Simulation summary

Formula & System & Functional & Remark & TS energy vs. gas-phase reactant [eV] \\
\hline
dissociation of adsorbed N$_2$H$_4$ into 2 adsorbed NH$_2$ on Mo(110) with 1.7 preadsorbed (CH$_3$)$_3$CN per nm² & slab cell with a surface area of 1.75 nm² & r²SCAN+rVV10//rev-vdW-DF2 & the same calculation in rev-vdW-DF2 missed its lab check on clean surfaces' barriers; any barrier to entering the layer is left out & -1.44 \\